Calculated properties

HSE06 on r2SCAN geometries run on InGaZnO4 (amorphous, quench rate = 3 K/ps), O atom (bonded to 2 In and 2 Zn; 3.23 Å from the defect) at an O vacancy (charge +2; the missing O was bonded to 2 In and 1 Zn; nearest metals In at 2.2 Å, Zn at 2.5 Å, Ga at 2.9 Å, In at 3.4 Å and Zn at 3.5 Å) (remark: such values missed their lab check; a learned potential made the glass) finished: ¹⁷O quadrupolar coupling constant C_Q = -3.00 MHz